Calculated properties

tetragonal VPd2Ag in P4/mmm, (1 1 0) surface plane, 3.9-Å-thick slab; HSE06; DOS within ~0.2 eV of EF: 0.508 states/eV per atom; spin polarisation near the Fermi level: 14.99 %; maximum atom-resolved spin moment: 2.403 μB
Rh14CuAl in P4/mmm, neutral Cu-on-Rh antisite (site 2 of 5), 32-atom cell; PBEsol; DOS within ~0.4 eV of EF: 1.316 states/eV per atom